DFT results

When the PdPt2Sr6 (11-20) surface (P-31m) (11.0 Å slab) is calculated with DFT (PBEsol), the density of states within about 0.2 eV of the Fermi level is 0.653 states/eV per atom.
When the Y2Te3 (001) surface (Fddd) (6.4 Å slab) is calculated with DFT-LDA, the electron affinity is 4.00 eV.
We ran r2SCAN+rVV10 on the HfNiAs2 (100) surface (P4/nmm) (7.6 Å slab) and found that its surface energy is 1.56 J/m2.
When a two-dimensional crystal of Ni2Se3S (C2/m) (1L) is calculated with MS0 (remark: doubtful: it includes the strain energy of another functional's geometry), the formation energy is -0.29 eV/atom.
We ran HISS on Co on the Pd site (Co_Pd) in AgPd2Y4 (R-3m) (1-in-8 replacement) and found that its density of states within about 0.4 eV of the Fermi level is 0.613 states/eV per atom.
We ran r2SCAN meta-GGA on Al12Ni3CoTa8 (R-3m) and found that its volume is 14.6 Å³/atom.
We ran DFT (PBEsol) on Sn3Sr4Ge (Pmm2) and found that its volume is 32.3 Å³/atom.
When the Al4CoGd2Ge2 (100) surface (I4/mmm) (6.2 Å slab) is calculated with DFT (PBEsol), the density of states within about 0.2 eV of the Fermi level is 0.658 states/eV per atom, the spin polarisation near the Fermi level is -17.34 % and the largest spin moment on one atom is 7.012 μB.
We ran PET-MAD-S 1.6 (machine-learned potential) on Ta2TiGe2 (P4/mbm) (remark: without LO-TO splitting) and found that its highest zone-center phonon is 320 cm-1.
When Se on the As site (Se_As) (site 1 of 2) in Ga4As3Sb (C2221) (1-in-12 replacement) is calculated with r2SCAN+SOC, the calculated widest gap near the Fermi level is 0.293 eV and the calculated gap between filled and empty levels is 0.000 eV. As measured, GaAs0.75Sb0.25 (alloy, F-43m) has a band gap of 1.08 eV (film, 300 K, photoemission).
We ran r2SCAN meta-GGA on As on the Si site (As_Si) (3-fold site) in PtZrSi2 (Cmcm) (1-in-36 replacement) and found that its substitution energy is 0.84 eV.
When the (110) surface of Ba2AuCu (Fm-3m) (8.2 Å film) is calculated with r2SCAN meta-GGA, the mean distance to the nearest neighbour is 3.340 Å, the distance between the film's outermost nuclei is 5.709 Å and the shortest distance between two atoms is 3.245 Å.
We ran HSE06 hybrid DFT on Y2Ca3SrO6 (Cm) and found that its calculated band gap is 0.00 eV.
When the PdRhLaSbAs (100) surface (P4/nmm) (17.9 Å slab) is calculated with DFT (PBEsol), the surface energy is 1.17 J/m2.
When P on the O site (P_O) (2-fold site) in wolframite-type VInO4 (P2/c) (doped with 12.5% phosphorus) is calculated with r2SCAN meta-GGA, the lattice constant a is 4.832 Å, the lattice constant b is 6.139 Å, the lattice constant c is 5.103 Å, the mean distance from the doped site to its nearest neighbour is 1.643 Å and the change in volume per atom is 13.78 %.
We ran DFT (PBEsol) on GaIn3As4 (Pm-3m) and found that its formation energy is -0.03 eV/atom.